Calculated properties

Task: estimate the PBEsol result for Re2Pb (I4/mmm) (remark: doubtful: the cell is unstable against strain in DFT).
Answer: single-crystal elastic constant C11 312.4 GPa, single-crystal elastic constant C12 87.16 GPa, single-crystal elastic constant C13 48.31 GPa, single-crystal elastic constant C33 151.6 GPa and single-crystal elastic constant C44 -45.14 GPa

Task: estimate the PBEsol result for ZrC (F-43m) (on the lattice of TiC).
Answer: single-crystal elastic constant C11 309.2 GPa, single-crystal elastic constant C12 322.5 GPa and single-crystal elastic constant C44 17.23 GPa

Task: estimate the PET-OMat-S (machine-learned potential) result for LiMgAuSn (F-43m).
Answer: single-crystal elastic constant C11 55.21 GPa, single-crystal elastic constant C12 60.35 GPa and single-crystal elastic constant C44 32.66 GPa

Task: estimate the SevenNet-0+D3(BJ) (machine-learned potential) result for YAlO3 (P3m1).
Answer: single-crystal elastic constant C11 193.6 GPa, single-crystal elastic constant C12 151.7 GPa, single-crystal elastic constant C13 50.22 GPa, single-crystal elastic constant C33 66.21 GPa and single-crystal elastic constant C44 54.59 GPa

Q: What does LDA give for AlBNSb (P-6m2) (using the AlBNAs cell parameters) (remark: doubtful)?
A: The single-crystal elastic constant C11 is 527.3 GPa, the single-crystal elastic constant C12 is 321.8 GPa, the single-crystal elastic constant C13 is 24.96 GPa, the single-crystal elastic constant C33 is 33.84 GPa and the single-crystal elastic constant C44 is -5.41 GPa.

Q: What does PBEsol give for CoRu (Pm-3m) (remark: doubtful: the cell is unstable against strain in DFT)?
A: The single-crystal elastic constant C11 is 184.4 GPa, the single-crystal elastic constant C12 is 329.4 GPa and the single-crystal elastic constant C44 is 189.8 GPa.

Task: estimate the PBE result for PbHgSe2 (P-4m2) (remark: doubtful: the cell is unstable against strain in DFT).
Answer: single-crystal elastic constant C11 44.64 GPa, single-crystal elastic constant C12 26.33 GPa, single-crystal elastic constant C13 32.77 GPa, single-crystal elastic constant C33 44.19 GPa and single-crystal elastic constant C44 -15.60 GPa

Task: estimate the MACE-MPA-0 (machine-learned potential) result for Mg2Pb3As3 (P4mm).
Answer: single-crystal elastic constant C11 57.35 GPa, single-crystal elastic constant C12 36.83 GPa, single-crystal elastic constant C13 41.39 GPa, single-crystal elastic constant C33 53.71 GPa and single-crystal elastic constant C44 -3.00 GPa